DFT results

Q: What does HSE06 hybrid DFT give for MoTlOCl4 (C2)?
A: The calculated electronic band gap is 1.8 eV.

Q: What does DFT-LDA give for InSbS (C2/m)?
A: The calculated electronic band gap is 0.7 eV.